First-principles data

## clean Ir(111) surface, band of the skeletal bend at Si bonded to three F and Ir (mixed with the Ir-Si stretch of Si bonded to three F and Ir; the higher in wavenumber of 2 such; one mode per cell) at the reacting site before the step F* + SiF3* → SiF4 (earlier: SiF4 dissociates at its bond to F), in-plane cell area of 1.0 nm²
PBEsol results
remark: not checked against measurements
IR band intensity per simulation cell (electric field along the surface normal): 52 km/mol

## wet-etch step cleaving the Si-H bond of SiH(GeH$_{3}$)$_{2}$-H (SiGe cluster model) with HF$_{2}$⁻ and NH$_{4}$⁺ in water, associative reaction path, 1 M etchant as a preformed complex, 3 added explicit waters
ωB97M-V/C-PCM//B3LYP-D4 results
remark: this method missed its lab check
Gibbs free energy of the reactant complex relative to the separated reactants at 25 °C: 47.3 kJ mol⁻¹
Gibbs energy change at 25 °C on going from the separated reactants to transition state 1 (Si-F formation accompanied by 2 H transfers): 81.1 kJ mol⁻¹
free energy of the adduct intermediate relative to the isolated reactants at 25 °C: 64.9 kJ mol⁻¹
ΔG(TS2, Si–H cleavage + H transfer) vs. separated reactants at 25 °C: 90.6 kJ mol⁻¹
ΔG of the product complex vs. separated reactants (25 °C): -42.9 kJ mol⁻¹

## isolated V adatom on clean β-Mo$_{2}$N(001)
RPBE results
remark: the same calculation in r2SCAN+rVV10 missed its lab check on metal adatoms
adsorption energy relative to the free atom (negative = bound): -3.243 eV

## O dangling bond (backed by one Al and one H) with F in place of the O near the interface of amorphous Al2O3 on monolayer WSe2, distance from interface 2 into the amorphous Al$_{2}$O$_{3}$: 1.9 Å
HISS results
remark: one site in one model; includes a wider rearrangement of the stack; not checked against measurements
passivation reaction energy (negative if exothermic) exchanging atoms with F2 molecules and O2 molecules (Fermi level at mid-gap of monolayer WSe2): -1.80 eV

## the gas-phase protolysis MoOF4 + (CH3)2NNH2 → MoO(CH3N(CH3)NH)F3 + HF
r²SCAN-D4//ωB97X-D3(BJ) results
remark: the same calculation in ωB97M-V missed its lab check on activation energies; the saddle lies below the separated products
activation enthalpy ΔH‡ at 298 K for the singlet pathway from isolated reactants: -37.5 kJ mol⁻¹

## AlCl3* on Al/Sc-terminated Al3Sc(111) bearing 2.5 pre-adsorbed N,N′-dimethylacetamidinate (Me-amd) ligands per nm², 2.03 nm² cell, Me-amd: N,N'-dimethylacetamidinate
rev-vdW-DF2 results
remark: this method missed its lab check on clean surfaces; the layer rearranges into a higher form than its reference, and a lower one may exist; the clean surface's cell may differ in width
E$_{ads}$ − E$_{ads}$(clean surface), positive if weaker: -0.02 eV

## clean (2 × 1) Si(001) surface, band of the symmetric Ge-H stretch of GeH2 bonded to two Ge (one mode per cell) at the reacting site after the step Ge2H6(g) → Ge2H5* + H* (at the two atoms of one dimer (bare Ge and bare Ge)), in-plane cell area of 2.4 nm²
rev-vdW-DF2 results
remark: the product may have lower forms
bond length averaged over the stretching bonds: 1.548 angstrom

## (000-1) surface of InN, hydrogen-terminated away from the reaction site, reaction C2H5* → C2H5(g) (desorption of a radical) at a surface N atom, H-covered to 0.75 monolayer, next to an H-covered N, 1.30 nm² periodic surface cell
RPBE//r²SCAN+rVV10 results
remark: not checked against measurements
desorption reaction energy: 2.96 eV

## fluorinated m-HfO$_{2}$(-111) at a coverage of 18.3 F atoms nm⁻², N atom (bonded to 2 C and Sn, and to Hf of the surface; one of 2 alike) of intact adsorbed Sn(NMe2)4, surface coverage 0.76 nm⁻²
HSE06 ΔSCF on r²SCAN+rVV10 geometries results
remark: its lab check passed, but had no case like this; the surface is metastable, as it has a lower form; a bond of the surface opens
N 1s BE (vs. E$_{vac}$ of the adsorbate-free surface, one-point calibration to experiment): 406.23 eV

## Cu_Ir substitution at the metastable configuration of the coincidence-site-lattice interface between IrAl(110) and O-terminated α-quartz SiO$_{2}$(0001), 1.27 nm² of interface per solute atom, surface cell ratio 10:6, relative rotation 0°, residual SiO$_{2}$ strain 1.4% / -0.6%
RPBE results
remark: not checked against measurements; an idealized interface, with no sites tried inside the SiO2; the partner has distorted; the clean interface may be only metastable
E$_{seg}$ at the most stable segregation site, relative to a substitutional site in bulk IrAl (negative if bound): -2.05 eV

## gaseous HfCpCl3, 10 Pa in 100 Pa of N2
unimolecular rate theory on PBE0-D3(BJ) results
remark: the same calculation in ωB97M-V missed its lab check on main-group rates
log10(k$_{max}$ / s⁻¹) for total one-step unimolecular decomposition at 100 °C, with k$_{max}$ an upper bound: -40.1
log10(k$_{max}$ / s⁻¹) for total one-step unimolecular decomposition at 200 °C, with k$_{max}$ an upper bound: -27.5
log10(k$_{max}$ / s⁻¹) for total one-step unimolecular decomposition at 300 °C, with k$_{max}$ an upper bound: -19.4
log10(k$_{max}$ / s⁻¹) for total one-step unimolecular decomposition at 400 °C, with k$_{max}$ an upper bound: -13.7
temperature at which the upper bound on the total single-step unimolecular decomposition rate constant reaches 0.01 s⁻¹: 785 °C

## ScF3(100) at its fivefold site, reaction Sc(OH)* + F* + H2O(g) → Sc(OH)2* + HF(g) at a top Sc atom (originally bonded to 5 F), 1.62 nm² cell
HSE06-D3(BJ)//r²SCAN+rVV10 results
remark: not checked against measurements; includes a rearrangement of the surface
ΔE of ligand uptake: 0.48 eV